At the PBEsol on HSE06 geometries level, Hf on Al's site next to interstitial H in wurtzite AlN (P63mc) (charge -1, spin 1/2, about C1 symmetry, nucleus: Hf with 1 H at 1.86 Å and 4 N at 2.03 to 2.15 Å, part of the defect and with the most spin) shows a net spin on the atom (in its Voronoi cell) of 0.254 electrons. According to PBEsol ΔSCF on r2SCAN+rVV10 geometries, a surface Mg atom (bonded to 5 O, and to N of the adsorbate; 0.1 Å above the adsorbate-free surface's top heavy atom; one of 2 alike) beside intact adsorbed SiH2(NHtBu)2 on clean MgO(100) surface (surface concentration Γ = 0.71 nm⁻²) (remark: its lab check passed, but had no case like this; its calibration, in a metal, may not carry over) has a core-level Mg 2p3/2 binding energy (from the vacuum level of the adsorbate-free surface, calibrated to one measured line) of 53.58 eV. According to rev-vdW-DF2//r2SCAN+rVV10, the removal of one surface atom as SiCl3(g) on initially bare Si(111)-(2×2) adatom–rest-atom surface after adsorption of 7.8 HCl per nm² (1.53 nm² slab cell) (remark: not checked against measurements; a rebuilt layer, which a real surface needn't reach; an upper bound) has a removal energy (at the easiest site found, with any ligands taken from the surface) of 2.66 eV. At the harmonic transition-state theory on r2SCAN+rVV10//rev-vdW-DF2 level, the reaction Ir(C2H4)2(acac)* → Ir(CH3C(O)CC(CH3)O)(C2H4)2* + H* on Ir(211) precovered with 2.2 B per nm² (1.82 nm² cell, acac: acetylacetonate) (remark: the same calculation in rev-vdW-DF2 missed its lab check on clean surfaces' barriers; may be too fast, as any rise to the separated fragments isn't counted) shows a log10 of the reaction probability per collision from the gas (300 °C) of 0.0. At the HSE06-D3(BJ)//r2SCAN+rVV10 with a ωB97M-V cluster correction level, the etch step (*Ge)2(*GeH)GeF + H2O(g) → (*Ge)2GeF(OH) + *GeH2 (H2O breaking the Ge-Ge dimer bond) on (2×1)-reconstructed Ge(100) surface with each dimer atom capped by a single H (A_cell = 1.28 nm²) (remark: r2SCAN+rVV10 missed its lab check on barriers) shows an activation barrier (from the adsorbed state) of 1.22 eV. According to r2SCAN on HSE06 geometries, interstitial Mo in 4H-SiC (P63mc) (4H polytype, charge +3, spin 3/2, about C3v symmetry, nucleus: Mo with 6 C at 2.11 to 2.32 Å and 6 Si at 2.27 to 2.56 Å, part of the defect and with the most spin) (remark: not checked against measurements; the ground state is unsure) has a quadrupole coupling eQVzz/h of ⁹⁵Mo of -0.99 MHz. At the r²SCAN level, C on Ga's site with added H near the interface of Al2O3 on GaN(0001) (d = 1.3 Å into GaN, interface 1: Ga-polar GaN(0001)/Al₂O₃) (remark: one site in one model; the passivant doesn't stay bonded at the defect; its depth differs with its charge; this method missed its lab check) shows a O-H bond length (charge state +2) of 0.971 Å, a harmonic O-H stretch wavenumber (charge state +2) of 3681 cm-1, an anharmonic O-H stretch wavenumber (charge state +2) of 3506 cm-1, a harmonic O-D stretch wavenumber (charge state +2) of 2680 cm-1 and an anharmonic O-D stretch wavenumber (charge state +2) of 2586 cm-1. At the DD-r2SCAN level, the (Si_Al + Hf_Al) complex in θ-Al₂O₃ (C2/m) (most favourable atomic arrangement for each defect charge) (remark: not checked against measurements) shows a lowest principal value of the elastic dipole (positive if it expands the crystal) (charge -2, Fermi level at the valence band top) of 14.4 eV, a middle principal value of the elastic dipole (positive if it expands the crystal) (charge -2, Fermi level at the valence band top) of 17.7 eV and a highest principal value of the elastic dipole (positive if it expands the crystal) (charge -2, Fermi level at the valence band top) of 33.8 eV. At the r2SCAN on rescaled PBEsol geometries level, an added oxygen atom in amorphous VN (begun with parallel moments, mean over cells, without zero-point energy) (remark: not checked against measurements; this functional tends to overestimate metals' moments; leaves out a cell with no converged saddle; for H in metallic glasses such barriers are mostly above the measured ones; a learned potential made the glass) shows an activation energy of permeation (per atom, from triplet O2 gas) of -0.74 eV. According to GGA-PBEsol, the band of the bend of OH bonded to Hf and Si (one mode per cell) at the reacting site before the step O-HfCl3* + H2O2 → O-HfCl2(OOH)* + HCl (earlier: HfCl4 binds at O-H and loses Cl as HCl) on α-cristobalite SiO2(101) with 4.9 single silanols per nm² (1.6 nm² cell) (remark: not checked against measurements) has an infrared intensity (per cell, field normal to the surface) of 110 km/mol. At the r2SCAN molecular dynamics level, one impact of a neutral 5 eV H atom on monolayer WSe₂ (at normal incidence, aiming point 0.1 Å from the highest-lying W atom, impact line 1.84 Å from a top Se and 1.87 Å from another top Se, slab temperature 0 K, depths taken below the host's highest atom, negative above it) (remark: one trajectory, not a mean) shows a kinetic energy of the slab (at 0.3 fs) of 0.00 eV, a kinetic energy of the slab (at 2.3 fs) of 0.00 eV, a kinetic energy of the slab (at 4.3 fs) of 0.00 eV, a kinetic energy of the slab (at 6.4 fs) of 0.00 eV, a kinetic energy of the slab (at 8.6 fs) of 0.00 eV and a kinetic energy of the slab (at 11.4 fs) of 0.04 eV. According to r²SCAN, iridium interstitial in amorphous SrTiO₃ (charge state 0, ground-state site in each structural model, averaged over models) (remark: not checked against measurements; a learned potential made the glass) has a solution energy (against bulk Ir) of 3.32 eV and a solution energy (against a free Ir atom) of -3.79 eV. At the LDA level, polar orthorhombic (Pca21) ZrO2 with Ce on 6.25% of the cation sites ((111) film at +1% biaxial strain, one quasi-random Zr30Ce2O64 cell, uniform polarization reversal with the polar and spacer layers swapping roles) (remark: not checked against measurements) shows a switching barrier of 24.2 meV per formula unit, an energy of the reversed state relative to the start, with the dopants left in place of 0.0 meV per formula unit and a spontaneous polarization (half the charge switched along c) of 50.9 μC/cm². At the r²SCAN level, an O atom (bonded to 3 In; 2.20 Å from the defect) at an O vacancy (charge +2; the missing O was bonded to 3 In and 1 Ga; nearest metals In at 2.2 Å, Ga at 2.2 Å, In at 2.3 Å, In at 2.5 Å and In at 3.3 Å) in a-InGaO (In:Ga = 3:1) (remark: such values missed their lab check; a learned potential made the glass; the structure isn't a minimum in HSE06) shows a quadrupole coupling C_Q of ¹⁷O of 3.44 MHz and a field-gradient asymmetry η of 0.52. At the r2SCAN+rVV10 level, ZrSSe (S-Zr-Se from the top) on SnS₂ in the AbC AbC stacking (stacking sequence read from the bottom up, capital letters denote anions, lattice-matched by strain) (remark: not checked against measurements) shows an interlayer spacing between the facing atomic planes of 3.044 Å, an electrostatic potential step (vacuum above minus below) of 53.7 mV, an interlayer shear mode of rigid layers of 19.3 cm-1, an interlayer breathing mode of rigid layers of 33.1 cm-1 and an electron transfer from the lower layer to the upper of -1.17 ×10¹² cm⁻². At the GGA-PBEsol level, a single W adatom on Hf(0001) (remark: the same calculation in r2SCAN+rVV10 missed its lab check on barriers; the search for paths was incomplete; functionals disagree on its spin) shows a barrier for exchange with a surface atom of 0.819 eV. According to DLPNO-CCSD(T)/CBS//B3LYP-D4 plus ωB97M-V/SMD solvation, the aqueous-phase scission of the Si-O linkage by F⁻ in the Si(CH₃)(OH)₂-OSiH₃ cluster representing a low-κ organosilicate dielectric (1 extra explicit H2O, 1 M etchant, associative mechanism) (remark: this method missed its lab check; the change with temperature is unreliable; with so few waters the barrier may be far off) has a log10 of the Eyring rate per bond in s⁻¹ (80 °C, 1 mol/L of etchant) of 7.4. According to HSE, a Ga vacancy near the Si₃N₄/Al₀.₂₅Ga₀.₇₅N interface, polar faces (distance into Al₀.₂₅Ga₀.₇₅N from interface 1 of 5.8 Å, interface 1 being the metal-polar (0001) face of Al₀.₂₅Ga₀.₇₅N against Si₃N₄, neighbours 4 N) (remark: one site in one model; this method missed its lab check) has an isotropic N-14 hyperfine coupling of the atom with the most spin (charge state -1) of 18.8 MHz. At the optB88-vdW on rev-vdW-DF2 geometries level, an ordered monolayer of the thiol C4H10S (R-SH → RS* + ½ H2, R = butyl) on bare Re(0001) (remark: this kind of calculation missed its lab check) shows a packing density with the lowest energy per molecule (out of 3.81, 4.36 and 5.08) of 4.36 molecules/nm². According to GGA-PBEsol, the band of the antisymmetric deformation of CH3 bonded to C (the lower in wavenumber of 2 such; one mode per cell) at the reacting site after the step ZnEt2 → ZnEt* + Et* on Mo(110) with no preadsorbed species (1.1 nm² per periodic cell) (remark: such values missed their lab check in r2SCAN+rVV10; the product may have lower forms) has a harmonic wavenumber of 1252 cm-1. According to r2SCAN+rVV10, the reaction N-H* + SiH2(NMe2)2 → N-SiH2(NMe2)* + HNMe2 (first ligand exchange) on (0001)-oriented beta-Si₃N₄ with surface concentrations of 6.0 NH₂/nm2 and 6.0 NH/nm2 (A_cell = 1.50 nm²) (remark: this method missed its lab check on barriers; a higher saddle may lie on the way) has an activation barrier (from the adsorbed state) of 1.15 eV, a transition-state energy (relative to the separated reactants) of 0.60 eV, a reverse barrier (from the adsorbed products) of 1.20 eV and an overall barrier (largest rise from any state to a later one, desorption included) of 1.15 eV. At the optB88-vdW on rev-vdW-DF2 geometries level, an ordered monolayer of the thiol C11H22S (R-SH → RS* + H*, R = undec-10-enyl, H* on a surface anion) on pristine GaN(101̄0) (2.43 molecules/nm², 2 per cell) (remark: this kind of calculation missed its lab check; such changes were mostly too negative) shows a change in work function on coating (the step in the vacuum level, with no band bending) of -0.69 eV. According to HSE06 on r2SCAN geometries, a Ga atom (bonded to 5 O; 3.61 Å from the defect) at an O vacancy holding one H (charge -1; as H on metal; the missing O was bonded to 2 In and 2 Ga; nearest metals Ga at 1.9 Å, In at 2.1 Å, In at 2.2 Å, Ga at 2.3 Å and Ga at 3.6 Å) in a-InGaO (In:Ga = 1:1) (remark: such values missed their lab check; a learned potential made the glass; metals trap two of the electrons, and in HSE06 such forms are almost never as stable as charge +1) has a quadrupole coupling C_Q of ⁷¹Ga of 18.7 MHz. At the r2SCAN + transition-state theory with a kT/h prefactor level, a Si dangling bond back-bonded to three O atoms near the interface of SiO₂ on Si₀.₅Ge₀.₅(001) strained to Si (3.6 Å into the amorphous SiO2 from interface 2, total charge 0, reaction: Si-H + H′2 → Si-H′ + HH′) (remark: one path at one site in one model; an end point may not be fully relaxed; the same calculation in HSE06 missed its lab check) shows a log10 of the zero-point-corrected forward rate per second (at 125 °C) of -16.5 and a log10 of the zero-point-corrected forward rate per second (at 400 °C) of -4.3.